Simulation summary

1. hexagonal CuMoNi(11-20) (P-6m2, no. 187), 6.1 Å film: hybrid DFT (HSE06) calculated band-gap energy 0.00 eV